Simulation summary

When Be2GeSiN4 [I-4, No. 82] is calculated with r2SCAN meta-GGA, the rate of change of the band gap with pressure is -2.6 meV/GPa, the theoretical band gap volume deformation potential is 0.58 eV, the theoretical dE_g^dir/d ln V is -0.07 eV and the bulk modulus (K) is 223 GPa. We ran r2SCAN+U on AgNi(SO4)2 [C2/m, No. 12] and found that its rate of change of the band gap with pressure is 3.3 meV/GPa, its theoretical band gap volume deformation potential is -0.20 eV, its theoretical dE_g^dir/d ln V is 0.18 eV, its fractional change in magnetic moment per fractional change in volume is -0.06 and its bulk modulus (K) is 61.1 GPa. We ran r2SCAN+rVV10 on SnC2O4 [C2/c, No. 15] and found that its rate of change of the band gap with pressure is -68.7 meV/GPa, its theoretical band gap volume deformation potential is 1.31 eV, its theoretical dE_g^dir/d ln V is 1.29 eV and its bulk modulus (K) is 19.1 GPa. When MgV3(SO4)6 [P1] is calculated with r2SCAN+U, the rate of change of the band gap with pressure is -3.2 meV/GPa, the theoretical band gap volume deformation potential is 0.16 eV, the theoretical dE_g^dir/d ln V is -0.15 eV, the fractional change in magnetic moment per fractional change in volume is 0.14 and the bulk modulus (K) is 48.8 GPa. When C5H3ClCuN2O2 [Pbcm] is calculated with r2SCAN+rVV10, the rate of change of the band gap with pressure is -51.4 meV/GPa, the theoretical band gap volume deformation potential is 1.17 eV, the theoretical dE_g^dir/d ln V is 0.78 eV, the fractional change in magnetic moment per fractional change in volume is 0.10 and the bulk modulus (K) is 22.7 GPa. We ran r2SCAN+rVV10 on Sr2Ca3Sb4 [P2_1/c, No. 14] and found that its rate of change of the band gap with pressure is -43.2 meV/GPa, its theoretical band gap volume deformation potential is 1.73 eV, its theoretical dE_g^dir/d ln V is 1.72 eV and its bulk modulus (K) is 39.9 GPa. We ran r2SCAN meta-GGA on Hf2Pt2GaSb [I-42d] and found that its rate of change of the band gap with pressure is 11.7 meV/GPa, its theoretical band gap volume deformation potential is -1.80 eV, its theoretical dE_g^dir/d ln V is -1.80 eV and its bulk modulus (K) is 153 GPa. We ran r2SCAN+rVV10 on Cu3(SeO3)2Cl2 [C2/m, No. 12] and found that its rate of change of the band gap with pressure is -99.8 meV/GPa, its theoretical band gap volume deformation potential is 2.43 eV, its theoretical dE_g^dir/d ln V is 2.74 eV, its fractional change in magnetic moment per fractional change in volume is 0.00 and its bulk modulus (K) is 24.3 GPa. When CuTeF6 [P-1] is calculated with r2SCAN meta-GGA, the rate of change of the band gap with pressure is 151 meV/GPa, the theoretical band gap volume deformation potential is -1.70 eV, the theoretical dE_g^dir/d ln V is -1.24 eV, the fractional change in magnetic moment per fractional change in volume is -0.27 and the bulk modulus (K) is 11.3 GPa. We ran r2SCAN meta-GGA on NaAl(CO3)(OH)2 [Imma, No. 74] and found that its rate of change of the band gap with pressure is 112 meV/GPa, its theoretical band gap volume deformation potential is -6.51 eV and its bulk modulus (K) is 58.3 GPa. When BaSrZn2O2Se2 [P3m1, No. 156] is calculated with r2SCAN meta-GGA, the rate of change of the band gap with pressure is 66.8 meV/GPa, the theoretical band gap volume deformation potential is -3.88 eV, the theoretical dE_g^dir/d ln V is -3.88 eV and the bulk modulus (K) is 58.1 GPa. When C9H9Cl3 [P-1, No. 2] is calculated with r2SCAN+rVV10, the rate of change of the band gap with pressure is -10.1 meV/GPa, the theoretical band gap volume deformation potential is 0.13 eV, the theoretical dE_g^dir/d ln V is 1.53 eV and the bulk modulus (K) is 12.6 GPa. When C10H14B2Cl4MnN2O4 [P-1, No. 2] is calculated with r2SCAN+rVV10, the rate of change of the band gap with pressure is 15.1 meV/GPa, the theoretical band gap volume deformation potential is -0.28 eV, the theoretical dE_g^dir/d ln V is -0.28 eV, the fractional change in magnetic moment per fractional change in volume is 0.02 and the bulk modulus (K) is 18.5 GPa. When CaMgCo2F8 [Cmmm, No. 65] is calculated with r2SCAN+U, the rate of change of the band gap with pressure is -12.3 meV/GPa, the theoretical band gap volume deformation potential is 1.21 eV, the theoretical dE_g^dir/d ln V is 1.08 eV, the fractional change in magnetic moment per fractional change in volume is 0.01 and the bulk modulus (K) is 98.0 GPa. When Cs2PbCl6 [Fm-3m, No. 225] is calculated with r2SCAN+rVV10, the rate of change of the band gap with pressure is -125 meV/GPa, the theoretical band gap volume deformation potential is 1.93 eV, the theoretical dE_g^dir/d ln V is 1.93 eV and the bulk modulus (K) is 15.5 GPa. We ran r2SCAN meta-GGA on Nb2Te3O11 [P2_12_12, No. 18] and found that its rate of change of the band gap with pressure is -53.4 meV/GPa, its theoretical band gap volume deformation potential is 3.01 eV, its theoretical dE_g^dir/d ln V is 3.01 eV and its bulk modulus (K) is 56.5 GPa. When K3YSi2O7 [P6_3/mmc, No. 194] is calculated with r2SCAN meta-GGA, the rate of change of the band gap with pressure is 18.4 meV/GPa, the theoretical band gap volume deformation potential is -1.83 eV, the theoretical dE_g^dir/d ln V is -1.83 eV and the bulk modulus (K) is 99.7 GPa. When Cs2GeTe4 [Pnma, No. 62] is calculated with r2SCAN+rVV10, the rate of change of the band gap with pressure is -81.7 meV/GPa, the theoretical band gap volume deformation potential is 1.35 eV, the theoretical dE_g^dir/d ln V is 1.17 eV and the bulk modulus (K) is 16.6 GPa. When GeOF2 [Pnna] is calculated with r2SCAN+rVV10, the rate of change of the band gap with pressure is -204 meV/GPa, the theoretical band gap volume deformation potential is 1.82 eV, the theoretical dE_g^dir/d ln V is 1.82 eV and the bulk modulus (K) is 8.9 GPa. When C8H10N2O3 [Cc, No. 9] is calculated with r2SCAN+rVV10, the rate of change of the band gap with pressure is -119 meV/GPa, the theoretical band gap volume deformation potential is 1.32 eV, the theoretical dE_g^dir/d ln V is 1.32 eV and the bulk modulus (K) is 11.1 GPa. We ran r2SCAN+rVV10 on C10H6Cl2N2S2 [P-1, No. 2] and found that its rate of change of the band gap with pressure is -136 meV/GPa, its theoretical band gap volume deformation potential is 1.72 eV, its theoretical dE_g^dir/d ln V is 1.22 eV and its bulk modulus (K) is 12.6 GPa. When ZrSnF6 [P2/c, No. 13] is calculated with r2SCAN+rVV10, the rate of change of the band gap with pressure is -4.4 meV/GPa, the theoretical band gap volume deformation potential is 0.18 eV, the theoretical dE_g^dir/d ln V is 0.18 eV and the bulk modulus (K) is 40.0 GPa. We ran r2SCAN+rVV10 on La3BiS6 [Cmc21] and found that its rate of change of the band gap with pressure is -54.4 meV/GPa, its theoretical band gap volume deformation potential is 3.10 eV, its theoretical dE_g^dir/d ln V is 1.58 eV and its bulk modulus (K) is 57.0 GPa. When Rb3V5O14 [P31m, No. 157] is calculated with r2SCAN meta-GGA, the rate of change of the band gap with pressure is 17.0 meV/GPa, the theoretical band gap volume deformation potential is -0.44 eV, the theoretical dE_g^dir/d ln V is -0.42 eV and the bulk modulus (K) is 25.7 GPa.